Compound	Space group	Theory	Result
Nb3V5Pt	Imm2, orthorhombic	PET-OMat-S (machine-learned potential)	atomic volume 15 Å3/atom
MnPd2In	I4/mmm	PBEsol	net spin moment 1.0 μB per atom